{"formula": "4H-SiC (P63mc) with Be on 1.56% of the Si sites (7.6×10²⁰ cm⁻³)", "case": "periodic array of neutral dopants, site beside 4 C (hexagonal), at the undoped r2SCAN lattice, site symmetry 3m, no spin-orbit coupling", "xc": "HSE06 on r2SCAN geometries", "remark": "not checked against measurements; another form is close in energy, and other methods may prefer it; its carriers are neither clearly free nor bound; the valence band edge is ill-defined", "calculated band center of the lowest spin-minority impurity band in the band gap, measured from the valence band maximum [eV]": 0.34, "calculated lowest minority-spin in-gap impurity band, lower edge relative to the valence band maximum [eV]": 0.22, "calculated top of the lowest minority-spin impurity band in the gap above the valence band edge [eV]": 0.72, "filling of the lowest minority-spin dopant-induced band in the energy gap [%]": 1.0, "localisation on the Be atom of the lowest minority-spin in-gap impurity band [%]": 10, "contribution of the neighbors of Be to the lowest minority-spin impurity band in the gap [%]": 42}